Computed values

| compound | space group | theory | D(E) averaged from about 0.4 eV below to about 0.4 eV above EF [states/eV per atom] |
|---|---|---|---|
| tetragonal Co1 Mo2 Rh1 | P4/mmm | r²SCAN | 0.647 |